{"formula": "K2Hf4Sb4ON", "sg": "P4/mmm", "xc": "r2SCAN", "surface energy of the lowest termination of the easiest face [J/m²]": 0.11, "work function of the lowest termination of the easiest face [eV]": 1.41}
{"formula": "HfW2O8", "sg": "C2/c", "xc": "r2SCAN", "formation energy [eV/atom]": -2.69}
{"formula": "Li4Sr4Sb3As", "sg": "Pm", "xc": "r2SCAN+rVV10", "density [g/cm³]": 4.33, "energy above competing phases [meV/atom]": 12, "cohesive energy [eV/atom]": 3.28}
{"formula": "V3Mn5Si16(100) surface", "sg": "C2/m", "xc": "r2SCAN", "surface energy [J/m2]": 1.67}
{"formula": "BiInSe2", "sg": "P21/m", "xc": "r2SCAN+rVV10", "density [g/cm³]": 7.29, "energy above competing phases [meV/atom]": 106, "cohesive energy [eV/atom]": 3.06}
{"formula": "KCa4Hg2TlC16", "sg": "P3m1", "xc": "r2SCAN+rVV10", "formation energy [eV/atom]": -0.13}
{"formula": "Pb4PtIr3O14", "sg": "R-3m", "xc": "PBEsol", "bulk modulus [GPa]": 173}
{"formula": "Co2CuTe", "sg": "P-3m1", "xc": "r2SCAN", "density [g/cm³]": 7.36, "energy above competing phases [meV/atom]": 128, "cohesive energy [eV/atom]": 3.85, "states at Fermi level [per eV per atom]": 0.61}
{"formula": "ZnV2O4", "sg": "I4_1/a", "xc": "r2SCAN+U", "largest atomic moment [μB]": 1.50, "magnetisation [T]": 0.00, "lead of parallel spins over the best other order [meV per magnetic atom]": -27, "experiment": "ZnV2O4 (Fd-3m): ordered moment 0.8 μB (for V)"}
{"formula": "NiSnO3", "sg": "R-3", "xc": "r2SCAN+U", "computed band gap [eV]": 2.43}
{"formula": "Ni4O(OH)4F2", "sg": "P4/mbm", "xc": "r2SCAN+U", "largest atomic moment [μB]": 1.71, "magnetisation [T]": 0.00, "lead of parallel spins over the best other order [meV per magnetic atom]": -34}
{"formula": "MgHg2ZnS4", "sg": "I-42m", "xc": "r2SCAN+rVV10", "formation energy [eV/atom]": -0.74}
{"formula": "Cu2Ti5O12(21-1) surface", "sg": "P2/c", "xc": "r2SCAN+U+rVV10", "surface energy [J/m2]": 0.76}
{"formula": "Li2HgAl2S5", "sg": "C2", "xc": "r2SCAN", "shear modulus [GPa]": 22, "Young's modulus [GPa]": 58}
{"formula": "MnHfN2(320) surface", "sg": "Pna2_1", "xc": "r2SCAN", "remark": "may be polar", "surface energy [J/m2]": 1.76}
{"formula": "Sr3Ir", "sg": "Cmcm", "xc": "rev-vdW-DF2", "formation energy [eV/atom]": -0.20}
{"formula": "Na3CuAgTlAs2", "sg": "P1", "xc": "r2SCAN", "formation energy [eV/atom]": -0.34}
{"formula": "BaHf4N6", "sg": "Cmmm", "case": "(111) surface", "xc": "r2SCAN", "surface energy [J/m2]": 1.26}
{"formula": "ordered MgTe0.5Se0.5", "sg": "P-4m2", "xc": "HSE06", "computed least direct gap [eV]": 2.84}
{"formula": "Sc3Hf4Co6", "sg": "P4/m", "xc": "r2SCAN", "bulk modulus [GPa]": 123}
{"formula": "Zn2InTaN4(101) surface", "sg": "I-42m", "xc": "r2SCAN+rVV10", "remark": "may be polar", "surface energy [J/m2]": 2.14}
{"formula": "Ca4PrTb3Al4Te16(011) surface", "sg": "P1", "xc": "r2SCAN+rVV10", "surface energy [J/m2]": 0.55}
{"formula": "HfZrOs4Si2", "sg": "P4/mmm", "xc": "HSE06", "computed band gap [eV]": 1.11}
{"formula": "CsCuSnO3", "sg": "C2/c", "xc": "r2SCAN+rVV10", "volume [Å³/atom]": 19.9}